DFT results

[DFT (LDA)] ordered Hf0.5Zr0.5O2 in P-421m, v_{Hf}^× defect, supercell size: 24 atoms, reference: pure elements (remark: doubtful: it includes the strain energy of another functional's geometry): formation energy = 18.00 eV
[DFT-PBE] platinum disulfide, sheet: IP = 6.34 eV